1. (C$_{2}$H$_{8}$N)$_{2}$(Br$_{2}$)Br$_{2}$ (No. 12): HSE06+D3 magnetic moment per atom 0.0 Bohr magnetons per atom
2. BaCsF$_{3}$ (No. 194): DFT (r2SCAN) magnetic moment per atom 0.0 Bohr magnetons per atom
3. cinnabar mercury telluride (No. 152): rev-vdW-DF2 magnetic moment per atom 0.0 Bohr magnetons per atom
4. NaInSe2 (R-3m): HSEsol magnetic moment per atom 0.0 Bohr magnetons per atom
5. Tl2PbHgSe4 (I222): r2SCAN+rVV10 magnetic moment per atom 0.0 Bohr magnetons per atom
6. BiLuO$_{4}$ (No. 88): HSE06+D3 magnetic moment per atom 0.0 Bohr magnetons per atom
7. Mn$_{2}$LiH$_{4}$ (No. 227): DFT (r2SCAN) magnetic moment per atom 0.8 Bohr magnetons per atom
8. SnLi$_{4}$O$_{4}$ (No. 12): DFT (PBEsol) magnetic moment per atom 0.0 Bohr magnetons per atom